First-principles data

Calculations on a surface Hf atom (bonded to 5 O, and to Cl of the adsorbate; 0.6 Å below the adsorbate-free surface's top heavy atom) beside intact adsorbed HfCl4 on bare monoclinic-phase HfO2 (001) substrate (coverage = 0.95/nm2) with r2SCAN on r2SCAN+rVV10 geometries (remark: the surface is metastable, as it has a lower form; partly dissociated, with a bond stretched by over 18%; a bond of the surface opens) yield a Bader charge on Hf in the ground state of 2.60 e and a Hf Bader charge (core-hole state, incl. hole charge) of 2.73 e.